Simulation summary

ordered Mg<sub>0.5</sub>Cd<sub>0.5</sub>S (R3m, no. 160), ε<sub>biax</sub> = +0.75% in the (0001) plane by DFT-r2SCAN → lattice constant a 4.111 Å, lattice constant c 19.84 Å, density 3.446 g/cm³, mean distance to the nearest neighbour 2.476 Å, shortest distance from Mg to its first shell of neighbours 2.444 Å, longest distance from Mg to its first shell of neighbours 2.480 Å